1. SrVReO₆ (space group #129): r²SCAN+U volumetric mass density 6.25 g/cm³, energy relative to competing phases 54 meV per atom, electronic DOS g(EF) 0.13 per eV per atom
2. UZr₂TaC₄ (space group #160): DFT (r2SCAN) volumetric mass density 10.33 g/cm³, energy relative to competing phases 31 meV per atom, atomization energy per atom 7.68 eV per atom, electronic DOS g(EF) 0.43 per eV per atom
3. thiospinel CuTi₂S₄: DFT (r2SCAN) volumetric mass density 3.84 g/cm³, atomization energy per atom 4.94 eV per atom, electronic DOS g(EF) 0.457 per eV per atom
4. Li₃AuO₃ (space group #136): r²SCAN+rVV10 volumetric mass density 6.05 g/cm³, energy relative to competing phases -21 meV per atom, atomization energy per atom 3.98 eV per atom; vs observed: density 5.93 g/cm³ (powder, from unit cell)
5. Lu₆MnPb₂ (space group #189): DFT (r2SCAN) volumetric mass density 10.57 g/cm³, atomization energy per atom 4.23 eV per atom, electronic DOS g(EF) 0.519 per eV per atom
6. TmAgTe2 (space group Pmc21): r²SCAN+rVV10 volumetric mass density 6.79 g/cm³, energy relative to competing phases 171 meV per atom; vs observed: TmAgTe2 (trigonal, CuScS2 type, P3m1): density 7.93 g/cm³ (X-ray)
7. Nd₃TlN (space group #221): DFT-PBE volumetric mass density 8.43 g/cm³, energy relative to competing phases -100 meV per atom, electronic DOS g(EF) 0.38 per eV per atom
8. KEuNb2O6 (space group Imm2): DFT (r2SCAN) volumetric mass density 6.09 g/cm³, energy relative to competing phases -30 meV per atom, atomization energy per atom 6.25 eV per atom, electronic DOS g(EF) 0.23 per eV per atom
9. MnO (space group #36): r²SCAN+U volumetric mass density 4.45 g/cm³, energy relative to competing phases -100 meV per atom; vs observed: MnO (Fm-3m): density 5.39 g/cm³ (single crystal, 298 K)
10. TaTeSe (space group P63mc): r²SCAN+D4 volumetric mass density 8.49 g/cm³, electronic DOS g(EF) 0.428 per eV per atom
11. Pa(BH4)4 (space group I-42m): r²SCAN+rVV10 volumetric mass density 3.31 g/cm³, energy relative to competing phases 25 meV per atom, atomization energy per atom 3.48 eV per atom, electronic DOS g(EF) 0.34 per eV per atom; vs observed: Pa(BH4)4 (phase not stated): density 2.63 g/cm³
12. calcite-type CrBO₃: r²SCAN+rVV10 volumetric mass density 4.29 g/cm³, energy relative to competing phases -40 meV per atom, atomization energy per atom 6.29 eV per atom
13. pyrochlore Cd₂Sb₂O₇: DFT (r2SCAN) volumetric mass density 7.06 g/cm³, energy relative to competing phases -56 meV per atom, atomization energy per atom 4.01 eV per atom
14. YCuAs₂ (space group #11): DFT (r2SCAN) volumetric mass density 6.69 g/cm³, energy relative to competing phases -22 meV per atom, atomization energy per atom 4.37 eV per atom, electronic DOS g(EF) 0.18 per eV per atom
15. Cs₂MnBr₆ (space group #225): DFT-PBE volumetric mass density 4.00 g/cm³, energy relative to competing phases -44 meV per atom, atomization energy per atom 2.72 eV per atom
16. Ba₃PbS (space group #167): DFT-PBE volumetric mass density 5.04 g/cm³, atomization energy per atom 3.46 eV per atom
17. LiBeF₃ (space group #20): DFT-PBE volumetric mass density 2.06 g/cm³, energy relative to competing phases 27 meV per atom, atomization energy per atom 4.90 eV per atom
18. hP12-WB2 (space group P63/mmc): DFT (r2SCAN) volumetric mass density 12.45 g/cm³, atomization energy per atom 7.12 eV per atom, electronic DOS g(EF) 0.25 per eV per atom; vs observed: WB2 (hexagonal): density 12.75 g/cm³
19. chalcopyrite TlCuS₂: DFT-PBE volumetric mass density 5.98 g/cm³, energy relative to competing phases 2 meV per atom, atomization energy per atom 3.14 eV per atom, electronic DOS g(EF) 0.04 per eV per atom; vs observed: density 6.32 g/cm³ (chalcopyrite)
20. BaBiO₂Cl (space group #63): DFT (r2SCAN) volumetric mass density 6.22 g/cm³, energy relative to competing phases -58 meV per atom, atomization energy per atom 4.50 eV per atom
21. LiCrS₂ (space group #141): r²SCAN+rVV10 volumetric mass density 3.32 g/cm³, energy relative to competing phases 126 meV per atom, atomization energy per atom 4.06 eV per atom; vs observed: LiCrS2 (ordered NiAs type, P-3m1): density 3.26 g/cm³ (X-ray density, X-ray diffraction)
22. CsNaS₃ (space group #36): r²SCAN+rVV10 volumetric mass density 2.81 g/cm³, atomization energy per atom 3.12 eV per atom
23. CaReO₃ (space group #148): DFT (r2SCAN) volumetric mass density 7.07 g/cm³, atomization energy per atom 5.82 eV per atom
24. TlBiO₂ (space group #26): r²SCAN+rVV10 volumetric mass density 9.41 g/cm³, energy relative to competing phases 79 meV per atom, atomization energy per atom 3.68 eV per atom
25. Rh₈Pd₄Te₅ (space group #87): DFT (r2SCAN) volumetric mass density 10.92 g/cm³, energy relative to competing phases 50 meV per atom, atomization energy per atom 4.41 eV per atom, electronic DOS g(EF) 0.63 per eV per atom
26. Mn₆FeCuGe (space group #31): DFT (r2SCAN) volumetric mass density 7.00 g/cm³, atomization energy per atom 3.54 eV per atom, electronic DOS g(EF) 0.645 per eV per atom
27. CeCo4B4-type YRh₄B₄: DFT-PBE volumetric mass density 8.53 g/cm³, energy relative to competing phases 8 meV per atom, atomization energy per atom 6.38 eV per atom, electronic DOS g(EF) 0.50 per eV per atom
28. Y₃MgH₄ (space group #123): DFT (r2SCAN) volumetric mass density 3.90 g/cm³, energy relative to competing phases 2 meV per atom, atomization energy per atom 3.55 eV per atom, electronic DOS g(EF) 0.30 per eV per atom
29. MnFeRh₂Te₂ (space group #115): DFT (r2SCAN) volumetric mass density 8.23 g/cm³, atomization energy per atom 4.20 eV per atom, electronic DOS g(EF) 0.208 per eV per atom
30. Ca₂Mn₂CoAs₃ (space group #63): DFT (r2SCAN) volumetric mass density 4.68 g/cm³, energy relative to competing phases 82 meV per atom, atomization energy per atom 3.81 eV per atom, electronic DOS g(EF) 0.14 per eV per atom
31. TbIrSi3 (space group I4mm): DFT-PBE volumetric mass density 8.35 g/cm³, energy relative to competing phases -15 meV per atom, electronic DOS g(EF) 0.28 per eV per atom
32. MoBr₃ (space group #193): r²SCAN+rVV10 volumetric mass density 4.85 g/cm³, energy relative to competing phases -69 meV per atom, atomization energy per atom 3.38 eV per atom; vs observed: density 4.89 g/cm³ (hexagonal, 298 K)